Simulation summary

reaction Al(acac)(CH3)* → Al(acac)* + CH3* on Al/Rh-terminated RhAl(110), acac: acetylacetonate / RPBE//rev-vdW-DF2 / activation barrier from the adsorbed reactant: 0.18 eV
a-Al₂O₃ between two W(110) contacts (6.2 extra O/nm²), O atom (bonded to 3 Al at 1.85 to 2.10 Å and 1 W at 2.11 Å; 2.1 Å into the amorphous Al2O3 from the electrode's outer plane) in a stack / LAK ΔSCF on r²SCAN geometries (remark: atoms' shifts narrowly missed their lab check; one small model of the interface; the stack has a lower, rebuilt form; the shift's zero is unsure by a few tenths of an eV) / core-level O 1s binding-energy shift (relative to the mean line 3 to 5.5 Å from the metal in the amorphous Al2O3): -1.11 eV
adsorbate-free Ru(0001) against model SiOCH (methylated a-SiO₂, 2.8 Si-bound CH₃ and 1.4 OH per square nanometre), initial uptake of bis(ethylcyclopentadienyl)ruthenium after the inhibitor diethyl sulfide (100 Pa; a full layer wherever it stays), p_precursor = 10 Pa / transition-state theory on r²SCAN+rVV10 (no better than guessing on published processes) (remark: this method missed its lab check on sticking probabilities; first steps on ideal surfaces, not a film's selectivity; one patch of a glass that a learned potential made; the limits are for a further step that takes 1 s or no time; the slab may have a lower form; this approach missed its lab check on selectivity; uptake on Ru(0001) is rough; uptake on SiOCH may be too high) / lower limit of log10 of the uptake rate on Ru(0001) over that on SiOCH (150 °C): 8.4 / upper limit of log10 of the uptake rate on Ru(0001) over that on SiOCH (150 °C): 12.3
amorphous In-Ga mixed oxide with a molar In-to-Ga ratio of 3:1, O atom (of a hydroxyl; neighbours In at 2.10 Å (which has 4 O), In at 2.21 Å (6 O); H at 0.983 Å; 0.98 Å from the defect) at interstitial H (charge -1; as a hydroxyl; nearest metals In at 2.6 Å, In at 2.8 Å, In at 2.8 Å, In at 2.9 Å and Ga at 3.0 Å) / r²SCAN ΔSCF (remark: a learned potential made the glass; the structure isn't a minimum in HSE06; it may ionize in a larger cell; metals trap two of the electrons, and in HSE06 such forms are almost never as stable as charge +1; includes a lasting rearrangement of the glass; without the cell's charged background, about 0.2 eV higher per unit of positive charge) / core-level O 1s binding-energy shift (relative to its element's mean in the defect-free film): 0.38 eV
the reaction Cu(hfac)(vtms)(g) + 3/2 [AlI3]2(g) + 7/2 H2(g) → CuAl2(s) + Al(hfac)I2(g) + vtms(g) + 7 HI(g), hfac: hexafluoroacetylacetonate, vtms: vinyltrimethylsilane, SiC5H12 / r²SCAN+rVV10//rev-vdW-DF2 (remark: this method missed its lab check, putting depositions too far uphill) / electronic reaction energy: 5.86 eV / reaction free energy with each gas at 1 bar (200 °C): 3.38 eV / reaction free energy with each gas at 1 bar (300 °C): 2.91 eV / reaction free energy with each gas at 1 bar (400 °C): 2.46 eV
diamond cubic elemental silicon, substitutional antimony dopant complexed with a substitutional tin dopant, charge +1, atom: Si with 3 Si at 2.34 to 2.35 Å and 1 Sb at 2.54 Å, 2.5 Å from the defect / PBEsol ΔSCF on r²SCAN geometries (remark: such values missed their lab check; one k-point can split like atoms by about 0.3 eV; the frozen core may make Si's shifts 10 to 20% too large) / core-level Si 2p binding-energy shift (relative to the perfect crystal): 0.53 eV
CHCHCHCH/TiN(100) with mixed N/Ti termination / optB88-vdW//rev-vdW-DF2 (remark: the same calculation in rev-vdW-DF2 missed its lab check) / formation energy (against CH4(g) and H2(g)): 5.45 eV
Mn substituting for Al at the Σ3 (112)[1-10] symmetric tilt grain boundary in CsCl-type RuAl, one solute atom per 0.87 nm² / DFT-PBEsol (remark: not checked against measurements) / Rice-Wang change in the work of separation per solute atom (negative if embrittling) (solute at its most stable site on either fracture surface): 0.58 eV
[Ge(OH)₃(H₂O)₂]+ in aqueous media, trigonal-bipyramidal coordination, total spin 0 / B3LYP-D4/C-PCM with no outer waters / highest harmonic wavenumber: 3781 cm-1
the gas-phase ligand exchange SiH2I2 + Al(CH3)3 → SiH2ICH3 + Al(CH3)2I / PBE0-D3(BJ)//ωB97X-D3(BJ) (remark: not checked against measurements) / reaction enthalpy at 298 K: -89.9 kJ/mol
α-cristobalite SiO₂(101) surface with a single-silanol density of 4.9 nm⁻², reaction O-Sn(NMe2)3* + NH3 → O-Sn(NH2)(NMe2)2* + HNMe2 (co-reactant's ligand exchange; following O-H* + Sn(NMe2)4 → O-Sn(NMe2)3* + HNMe2; the grafted Sn is bonded to one O of the surface), in-plane supercell area 1.63 nm² / r²SCAN+rVV10 (remark: not checked against measurements) / adsorption energy before reaction (negative if bound): -0.75 eV / reaction energy (from the separated reactants to the separated products): 0.01 eV / reaction energy (from the separated reactants to the separated products, at the best site found): -0.07 eV / reaction energy (from the separated reactants to the adsorbed products, before desorption): -0.91 eV / desorption energy of the gaseous product: 0.93 eV
polar orthorhombic (Pca21) HfO₂ with Mg on 3.12% of the cation sites and compensating vacancies on 1.56% of the O sites, film orientation (001), 0% biaxial strain, Hf₃₁MgO₆₃ simulation cell, one quasi-random structure / r²SCAN+rVV10 / mean Born effective charge of Mg: 2.26 e / mean Born effective charge of Hf: 5.17 e / mean Born effective charge of O: -2.58 e